{"formula": "ScTa5Nb3", "sg": "Imm2", "xc": "r2SCAN", "density [g/cm³]": 12.21, "mean distance to the nearest neighbour [Å]": 2.798, "lattice constant a [Å]": 3.326, "lattice constant b [Å]": 10.03, "lattice constant c [Å]": 10.02, "mean distance from Nb to its 8 nearest neighbours [Å]": 2.872}